DFT results

When Bi2SnSr (#139) is calculated with PBEsol, the V/N is 30.2 Å³ per atom.
We ran MACE-MPA-0 (machine-learned potential) on InGaB2N4 (#10) and found that its lowest ω_opt(Γ) (< 0 if imaginary) is 92.18 cm⁻¹.
We ran r2SCAN on V2Se5 (#139) and found that its density of states within about 0.2 eV of the Fermi energy is 0.704 states/eV per atom.
We ran PET-MAD-S 1.6 (machine-learned potential) on α-VNaO3 (-2% isotropic strain within the (001) plane) and found that its strain energy is 2.058 meV atom⁻¹ and its average of the two in-plane principal stresses (tension taken as positive) is -1.285 GPa.